ZnSrO2 (space group Pnma, no. 62) by r2SCAN => κL along the highest-κ direction at 300 K (r2SCAN, BTE) 6.50 W/(m K), lattice thermal conductivity enhancement on isotopic purification at 300 K (r2SCAN) 1.1 %
CuNb2Si2 (space group C2/m, no. 12), spin-orbit: if heavy by r2SCAN => electrical resistivity of a square nanowire 8 nm wide at 300 K (r2SCAN, with any SOC correction) 50.2 μΩ cm
V2Zn2CuO8 (space group P-1, no. 2) by r2SCAN+U => modulus of rigidity 35 GPa, modulus of elasticity in tension 92 GPa
Mo9Se11 (space group P63/m, no. 176) by r2SCAN => spectral bandwidth of optical hyperbolicity 0.00 eV, C* value in CIELAB colour space 2, CIELAB L* 66.8, a* (+ red, − green) -2, CIE b* -1, smallest principal value of ħω_p 0.54 eV
Sn2GaLiSe6 (space group Cc, no. 9) by HSEsol, of the electrons alone, at long wavelengths => birefringence magnitude 0.104, index of refraction (n) 2.376
NiYSi3 (space group Cmmm, no. 65) by r2SCAN, quasi-harmonic to first order => r2SCAN-calculated average linear thermal expansivity at T = 300 K 9.3 10⁻⁶/K, linear thermal expansivity α averaged from 300 K to 1000 K using the r2SCAN meta-GGA 10.18 10⁻⁶/K, r2SCAN-calculated mean Grüneisen constant at 300 K 1.53, (∂P/∂T)_V at 300 K (r2SCAN) 3.43 MPa/K
AlZnNi3Y (space group P-62m, no. 189) by r2SCAN => spectral bandwidth of optical hyperbolicity 0.00 eV, C* value in CIELAB colour space 11, CIELAB L* 83, a* (+ red, − green) -1, CIE b* 11, smallest principal value of ħω_p 2.09 eV
BeZn3Te4 (space group I-42m, no. 121) by r2SCAN => formation enthalpy -0.54 eV/atom
Ga2Sr (space group P6/mmm, no. 191) by r2SCAN => density ρ 4.90 g/cm³, energy above the lowest-energy combination of other phases -55 meV atom⁻¹, cohesive energy Ec 3.09 eV/atom, electronic density of states at the Fermi level N(EF) 0.38 per eV per atom
SrCa2CdO4 (space group Cmmm) by r2SCAN => theoretical E_gap 3.16 eV
LiSi2N3 (space group Cmc21, no. 36) by HSE06 => static k value 8.4
AgZnGaTe3 (space group I-42d) by TASK => theoretical Eg,dir^TASK − Eg,fund^TASK 0.00 eV
KGa3 (space group I-4m2) by r2SCAN+rVV10 with independent particles and HSE06's gap, at long wavelengths => IPA birefringence Δn(0) in the static limit 0.533, index of refraction n(λ → ∞) at the independent-particle level 4.93
TbSbO4(1 0 -2) slab (space group P-1, no. 2) by r2SCAN => surface energy 1.40 J m⁻²
HfNbC2 (space group R-3m) by the Boltzmann equation for a metal (on r2SCAN's electron-phonon coupling, with PBEsol's spin-orbit correction) => electron λ_mfp(300 K) 5.0 nm, electron-phonon resistivity ρe-ph at T = 300 K 21.97 μΩ cm, electrical resistivity of a square nanowire 8 nm wide at 300 K (r2SCAN, with any SOC correction) 34.9 μΩ cm, electron transport relaxation time τtr at 300 K (Drude model, r2SCAN, incl. any SOC correction) 6.5 fs, r2SCAN electrical resistivity anisotropy ratio (max/min, including any SOC correction) 1.14, r2SCAN electron-phonon resistivity at 300 K in the lowest-resistivity direction, including any SOC correction 20.13 μΩ cm
Nd3NSe3 (space group Pnma) by HSE06 (remark: 4f levels left out) => theoretical E_gap 1.79 eV
Nb3HfC4 (space group R-3m, no. 166) by r2SCAN => volume 11.5 Å³ per atom
ZnTi2N MAX phase, spin-orbit: if heavy by phonons alone in r2SCAN, at 300 K => intrinsic (phonon-limited) resistivity ρe-ph at T = 300 K (r²SCAN plus SOC correction, if any) 34.78 μΩ cm, electron mean free path λ at 300 K (r2SCAN, with any SOC correction) 5.3 nm
InBiTe (space group P-3m1, no. 164), temperature: 300 by Boltzmann equation in r2SCAN+rVV10 (remark: without scattering by electrons) => average lattice thermal conductivity at 300 K (r2SCAN) 2.91 W/(m K), lattice contribution to the thermal conductivity along the least conducting axis at 300 K, calculated by solving the BTE with the r²SCAN functional 0.61 W/(m K), κL,max/κL,min at 300 K (r2SCAN, BTE) 6.62
AlBe4Ni (space group F-43m, no. 216) by r2SCAN => total magnetic moment per atom 0.00 Bohr magnetons per atom
Mg2ZnS3 (space group Cmc21), temperature: 300, grain: 20 by Boltzmann equation in r2SCAN => directionally averaged lattice thermal conductivity κL at 300 K from the r2SCAN phonon BTE 14.47 W/(m K), lattice contribution to the thermal conductivity along the least conducting axis at 300 K, calculated by solving the BTE with the r²SCAN functional 13.18 W/(m K), κL,max/κL,min at 300 K (r2SCAN, BTE) 1.23, mean fractional phonon linewidth at T = 300 K from r²SCAN Boltzmann transport calculations 0.87 %, off-diagonal share of the lattice thermal conductivity at 300 K from r2SCAN Boltzmann transport 1.17 %, direction-averaged κL (r2SCAN, 300 K, 20 nm grains) 3.72 W/(m K)
Zr2AsTe (space group R3m), (01-15) surface by r2SCAN => surface energy 0.63 J m⁻²
NiGeO3(11-20) slab (space group R3c, no. 161) by r2SCAN+U => surface energy 1.64 J m⁻²
MoTi4C4N (space group R-3m, no. 166) by r2SCAN => density ρ 5.79 g/cm³, energy above the lowest-energy combination of other phases 57 meV atom⁻¹, cohesive energy Ec 6.96 eV/atom, electronic density of states at the Fermi level N(EF) 0.34 per eV per atom
PbTiSi (space group C2/c, no. 15) by r2SCAN => total magnetic moment per atom 0.00 Bohr magnetons per atom
IrNi3La4 (space group Pmm2, no. 25) by r2SCAN => K0 63 GPa
Sr2Ag3In (space group Cm), (001) surface by r2SCAN => surface energy 0.58 J m⁻²
wulfenite (PbMoO4) (space group I41/a), (101) surface by r2SCAN => surface energy 0.32 J m⁻²
Sn2InI5 (space group I4/mcm, no. 140) by HSE06 => electron complexity factor (HSE06) 4.5, smallest principal electron effective mass (HSE06) 0.22 m0, HSE06 minimum direct CB1–CB2 splitting near the CBM 0.59 eV, assured Nv*K* for electrons (HSE06) 3.7, assured HSE06 electron DOS effective mass 0.76 m0, minimum direct CB1–CB2 splitting near the CBM (HSE06, up to 5 eV) 0.59 eV
AlRhSc2 (space group P4/mmm, no. 123) by r2SCAN with the coupling to phonons => electronic heat capacity coefficient calculated with r2SCAN, after any correction for spin-orbit interaction 9.10 mJ/(mol K²)
Sc11Ni4Al9 (space group Cmmm) by r2SCAN => formation enthalpy -0.57 eV/atom
MoZrO5(1 0 0) slab (space group C2/c, no. 15) by r2SCAN => ionization potential 7.55 eV